With HSE06 hybrid DFT, we obtain for Sr on Al's site in MgAl2O4 spinel (Fd-3m) (remark: a lower state may be missing; not checked against measurements) a 300 K emission peak width (FWHM) for capture of a CBM electron by the 0 charge state of 0.70 eV.
With HSE06 on r²SCAN+rVV10 geometries, we obtain for wurtzite AlN with Ca on 25% of the cation sites and Ge on 25% of the cation sites (stress-free, one quasi-random Al24Ca12Ge12N48 cell, lowest unconstrained path found for polarization reversal in 48 formula units) a calculated band-gap energy (at the transition state) of 2.27 eV.
With r²SCAN+rVV10, we obtain for tetragonal (P42/nmc) HfO2 with Ca on 3.12% of the cation sites and Mo on 3.12% of the cation sites (stress-free, one quasi-random Hf30CaMoO64 cell) (remark: not checked against measurements) an average high-frequency dielectric constant ε∞ of 4.78.
With HSE06 ΔSCF on r²SCAN geometries, we obtain for S on C's site next to S on C's site in C (Fd-3m) (charge -2, atom: S with 7 C at 1.67 to 2.11 Å and 1 S at 2.34 Å, part of the defect) (remark: such values missed their lab check, which had only other elements; one k-point can split like atoms by about 0.3 eV) a ΔEB(S 2p) relative to S_C (q = +2) of -7.93 eV.